DFT results

bond-breaking step that turns adsorbed Al(C<sub>2</sub>H<sub>5</sub>)<sub>3</sub>F into adsorbed Al(C<sub>2</sub>H<sub>5</sub>)<sub>3</sub> plus fluorine adatom on Al/Rh-terminated RhAl(110)
functional: RPBE//rev-vdW-DF2
remark: this method puts whole depositions too far uphill; a bond is so stretched that an adsorbate may be little more than its pieces
energy of reaction with all species adsorbed separately: 0.11 eV

amorphous SiO2 with 4.1 OH per nm², reaction Mo(CO)6 → Mo(CO)5* + CO at a full inhibitor layer of 2,2,6,6-tetramethyl-3,5-heptanedione (enol) (bound by Hthd + OH* → C11H19O2* + H2O; 1.4 per nm²), 1.45 nm² cell
functional: optB88-vdW//r²SCAN+rVV10
remark: not checked against measurements; one patch of a glass that a learned potential made; the reference layer relaxed to a lower form; the slab has a lower form
reaction energy to the adsorbed products, relative to the separated reactants: 0.50 eV